| formula | symmetry | method | calculated VBM–CBM gap [eV] |
|---|---|---|---|
| L10 VIr | P4/mmm, no. 123 | r2SCAN | 0.00 |
| GaAl2P3 | P3m1, no. 156 | r2SCANh | 2.24 |
| LaHfSbO6 | P312 | r2SCAN | 4.09 |
| Ac3O4(N3) | Cmmm, no. 65 | r2SCANh | 4.11 |